BiPtTe (No. 156) by r2SCAN+rVV10 -> mean net atomic charge of Bi from Bader analysis 0.64 e, mean net atomic charge of Pt from Bader analysis -0.71 e, mean net atomic charge of Te from Bader analysis 0.07 e